Computed values

rev-vdW-DF2//r²SCAN+rVV10 run on NH₂ on H-terminated GaN(0001) with 0.75 ML H relative to the top-layer Ga atoms, coverage 0.95 per nm², reacted: NH3 (with H from the surface, on Ga) (remark: not checked against measurements; the slab has an unscreened polarization field; other products may be lower) finished: adsorption energy with surface reaction, referenced to the gas-phase molecule (exothermic negative) = -3.18 eV